{"formula": "Au5Ta (110)", "sg": "No. 123", "case": "8.2-Å-thick slab", "xc": "r2SCAN+SOC", "electronic DOS in a window of about ±0.2 eV centered on the Fermi energy [states/eV per atom]": 0.536}
{"formula": "MoP2 (100)", "sg": "No. 36", "case": "9.4-Å-thick slab", "xc": "r2SCAN", "electronic DOS in a window of about ±0.2 eV centered on the Fermi energy [states/eV per atom]": 0.599}
{"formula": "Ga4MgSr (11-20)", "sg": "No. 187", "case": "4.4-Å-thick slab", "xc": "HISS", "remark": "doubtful", "electronic DOS in a window of about ±0.2 eV centered on the Fermi energy [states/eV per atom]": 0.422}
{"formula": "GaAu2Sr (10-10)", "sg": "No. 194", "case": "11.7-Å-thick slab", "xc": "PBEsol", "electronic DOS in a window of about ±0.2 eV centered on the Fermi energy [states/eV per atom]": 0.589}
{"formula": "Ir2WTi3", "case": "(110) thin film, approximately 9 Å thick, {110} in cubic notation, with cobalt replacing the outermost iridium", "xc": "rev-vdW-DF2", "electronic DOS in a window of about ±0.2 eV centered on the Fermi energy [states/eV per atom]": 1.011}
{"formula": "TiZr2C2 (010)", "sg": "No. 12", "case": "4.7-Å-thick slab", "xc": "HSE12s", "electronic DOS in a window of about ±0.2 eV centered on the Fermi energy [states/eV per atom]": 0.613}
{"formula": "GaFe3Ta2 (10-10)", "sg": "No. 194", "case": "4.2-Å-thick slab", "xc": "HSE06", "electronic DOS in a window of about ±0.2 eV centered on the Fermi energy [states/eV per atom]": 0.432, "spin polarization P close to the Fermi level [%]": 6.38, "largest local spin magnetic moment μ_spin [μ_B]": 3.456}
{"formula": "Y2Pd6B", "sg": "R-3m", "case": "(0001) surface, 18.5 Å film", "xc": "PBEsol", "electronic DOS in a window of about ±0.2 eV centered on the Fermi energy [states/eV per atom]": 0.467}